DFT results

When the reaction Ge2H6 → Ge2H5* + H* (with the H going to the surface's O) on amorphous HfO2 surface with an OH density of 6.7 nm⁻² (1.19 nm² cell, gas at 10 Pa) is calculated with transition-state theory on r2SCAN+rVV10 (remark: this method missed its lab check on sticking probabilities; one patch of a glass that a learned potential made; other bonds change too; the product can fall back, so it assumes a further step that takes 1 s; with estimated vibrations), the log10 of the net rate per site in s⁻¹, ignoring competing reactions (150 °C) is -10.5, the log10 of the net rate per site in s⁻¹, ignoring competing reactions (250 °C) is -11.0, the log10 of the net rate per site in s⁻¹, ignoring competing reactions (350 °C) is -11.3 and the log10 of the net rate per site in s⁻¹, ignoring competing reactions (450 °C) is -11.6.